DFT results

EV93 predicts that the point defect Co_Pt^{0} (site 1 of 5) in VCoPt14 (space group #123) (32-atom host supercell) has a density of states within about 0.4 eV of the Fermi level of 1.179 states/eV per atom, a spin polarisation near the Fermi level of -9.76 %, a net spin moment of the cell of 11.48 μB and a largest spin moment on one atom of 2.193 μB.
vdW-DF3-opt2 predicts that La2GaAl5 (space group #38) has a density of states within about 0.4 eV of the Fermi level of 0.339 states/eV per atom.
LDA gives the point defect Mg_Ga (next to 1 P and 3 Sb) in InGa3P3Sb (space group #156) (1/12 substitution) (remark: doubtful) a net spin moment of the cell of 0.191 μB and a largest spin moment on one atom of 0.021 μB.
r2SCAN+rVV10 gives the point defect V_S^{0} (site 3 of 3) in NbW2S3Se3 (space group #156) (36-atom host supercell) (remark: doubtful: the cells may differ in a second way, such as a distortion that only some of them made, so their differences needn't come from the stated change) a density of states within about 0.4 eV of the Fermi level of 0.273 states/eV per atom.
r²SCAN predicts that CoAgAl2 (space group #67) has a formation energy of -0.17 eV per atom.
r²SCAN gives the Rh2AgGa2 (100) surface (space group #127) (film 14.2 angstroms in thickness) a density of states within about 0.2 eV of the Fermi level of 0.400 states/eV per atom.
PET-OMat-S (machine-learned potential) gives Zr3Ti3FeSe2 (space group #157) a bulk modulus of 120 GPa.
HSE06 predicts that Si substituting for Ge (site 1 of 2) in La8Ge5Bi (space group I-4) (1 in 10) has a density of states within about 0.4 eV of the Fermi level of 0.504 states/eV per atom.